Calculated properties

α-cristobalite SiO2(101) surface with 4.9 single silanol groups per nm², band of the Si-O stretch of OH bonded to Si (mixed with the bend of OH bonded to Si; motion of the slab's own bonds; 8 modes per cell) at the reacting site before the step O-H* + HfI4 → O-HfI3* + HI, 1.6 nm² cell / r2SCAN+rVV10 (remark: such values missed their lab check in r2SCAN+rVV10) / harmonic wavenumber (intensity-weighted mean) 919 cm-1 / harmonic wavenumber with D in place of H 872 cm-1
bare Ir(111), band of the bend of CH bonded to two C and Ru (mixed with the C-C stretch of CH bonded to two C and Ru; the highest in wavenumber of 5 such; one mode per cell) at the reacting site after the step Ru(EtCp)2 → C14H17Ru* + H* (Ru(EtCp)2 dissociates at a C-H bond of an ethyl's CH3), 1.0 nm² cell / rev-vdW-DF2 (remark: such values missed their lab check in r2SCAN+rVV10; the product may have lower forms) / harmonic wavenumber 1383 cm-1
β-Si3N4(0001) with 6.0 NH2/nm² and 6.0 NH/nm², band of the scissor of NH2 bonded to Si (one mode per cell) at the reacting site after the step N-HfCl3* + N2H4 → N-HfCl2(NHNH2)* + HCl (earlier: HfCl4 binds at N-H and loses Cl as HCl), 1.5 nm² cell / PBEsol (remark: such values missed their lab check in r2SCAN+rVV10; the product may have lower forms) / harmonic wavenumber 1512 cm-1
molybdenite (MoS2) (#194), O–Ti defect pair (O_{S}–Ti_{Mo}), 2H polytype, at the measured lattice, charge -1, Cs symmetry, local vibrational mode: the highest of 3 / RPBE / harmonic wavenumber 533 cm-1
hydroxyl-terminated monoclinic HfO2(-111) with 2.3 terminal and 2.3 bridged OH per nm², band of the antisymmetric Si-C stretch of CH3 bonded to Si (mixed with the rock of CH3 bonded to Si; 2 modes per cell) at the reacting site after the step O-H* + SiMe3(NMe2) → O-SiMe3* + HNMe2, 1.3 nm² cell / rev-vdW-DF2 (remark: such values missed their lab check in r2SCAN+rVV10; the product may have lower forms) / harmonic wavenumber (intensity-weighted mean) 667 cm-1
a-InGaZnO4 terminated by OH at an areal density of 6.9 nm⁻², band of the Si-H stretch of SiH2 bonded to N and O (the higher in wavenumber of 2 such; one mode per cell) at the reacting site before the step O-H* + O-SiH2(NEt2)* → (O)2SiH2* + HNEt2 (earlier: SiH2(NEt2)2 binds at O-H and loses NEt2 as HNEt2), 1.2 nm² cell / PBEsol (remark: such values missed their lab check in r2SCAN+rVV10; one small patch, and a learned potential made the glass) / harmonic wavenumber 2134 cm-1
otherwise H-terminated Si(110), band of the bend of SiH bonded to three Si (8 modes per cell) beside the reacting site before the step BCl3(g) → BCl2* + Cl* (at two bonded surface atoms (bare Si and bare Si)), 1.3 nm² cell / rev-vdW-DF2 / harmonic wavenumber (intensity-weighted mean) 607 cm-1
AlN, Ga–H defect pair (Ga_{Al}–H_{i}), charge -1, Cs symmetry, local vibrational mode: the 3rd highest of 3 / r²SCAN / harmonic wavenumber 1384 cm-1 / harmonic wavenumber (D in place of the defect's H) 1012 cm-1
HfO4Zr (#7), N–Y defect pair (N_{O}–Y_{Zr}), polar orthorhombic phase, Hf and Zr in alternate (001) planes, charge +3, at a 3-fold site of O, C1 symmetry, local vibrational mode: the 2nd highest of 2, mainly a stretch of O-N / PBEsol at r2SCAN's lattice (remark: its lab check passed, but had no case like this) / harmonic wavenumber 984 cm-1
bare Ru(0001), band of the antisymmetric Ru-N stretch of NH2 bonded to two Ru (2 modes per cell) at the reacting site after the step N2H4 → NH2* + NH2* (N2H4 dissociates at its N-N bond), 1.0 nm² cell / rev-vdW-DF2 (remark: such values missed their lab check in r2SCAN+rVV10; the product may have lower forms) / harmonic wavenumber (intensity-weighted mean) 324 cm-1
Y2O3(111) (bixbyite, hydroxylated, 3.1 bridging OH/nm²), band of the antisymmetric Mo-O stretch of O bonded to Mo and Y (2 modes per cell) at the reacting site after the step O-H* + MoO2Cl2 → O-MoO2Cl* + HCl, 1.9 nm² cell / PBEsol (remark: such values missed their lab check in r2SCAN+rVV10; the product may have lower forms) / harmonic wavenumber (intensity-weighted mean) 898 cm-1
zincblende GeSi (#216), B–O defect pair (B_{Ge}–O_{i}), an ordered alloy, charge -1, Cs symmetry, local vibrational mode: the 2nd highest of 11 / HSE06 at r2SCAN's lattice / harmonic wavenumber (64-site cell, one k-point) 780 cm-1
clean (110) surface of tungsten, band of the Mo-F stretch of F bonded to Mo and W (mixed with the W-F stretch of F bonded to Mo and W; 2 modes per cell) at the reacting site after the step MoF6 → MoF5* + F*, 1.1 nm² cell / PBEsol (remark: such values missed their lab check in r2SCAN+rVV10; the product may have lower forms) / harmonic wavenumber (intensity-weighted mean) 473 cm-1
clean (110) surface of molybdenum, band of the bend of CH bonded to two C and two Mo (mixed with the C-C stretch of CH bonded to two C and two Mo; the 3rd highest in wavenumber of 7 such; 2 modes per cell) at the reacting site after the step RuCp2 → Ru(C5H5)* + C5H5*, 1.1 nm² cell / r2SCAN+rVV10 (remark: such values missed their lab check in r2SCAN+rVV10; the product may have lower forms) / harmonic wavenumber (intensity-weighted mean) 1236 cm-1 / harmonic wavenumber with D in place of H 1069 cm-1
Ge, C–In defect pair (C_{Ge}–In_{Ge}), at the measured lattice, charge -1, C3v symmetry, local vibrational mode: the highest of 2, 2-fold degenerate / HSE06 / harmonic wavenumber (64-site cell, one k-point) 552 cm-1
4H-CSi, P–Si defect pair (P_{C}–Si_{C}), 4H polytype, charge +1, Cs symmetry, local vibrational mode: the 2nd highest of 3, in a phonon gap / RPBE at r2SCAN's lattice (remark: its lab check passed, but had no case like this) / harmonic wavenumber 667 cm-1